First-principles data

With HSE06, we obtain for KH2N (space group P21/m) a calculated energy gap of 3.6 eV.

Calculations on ordered Cs0.5RbNa1.5Sb (space group R-3m) with revTPSS yield a calculated energy gap of 0.5 eV.

With vdW-DF-cx, we obtain for PtRhCuAl3 (space group Pmm2) (on the lattice of PtAgCuAl3) a calculated energy gap of 0.0 eV.

Calculations on ordered Sn0.25Ge0.125Si0.625 (space group Cmm2) with LDA (remark: doubtful: the gap is so narrow that the bands may be crossed or inverted) yield a calculated energy gap of 0.1 eV.